DFT results

Q: What does r²SCAN+rVV10 give for tetragonal ZnAu3Y4 [P4/mmm]?
A: The volume is 22.6 Å³/atom.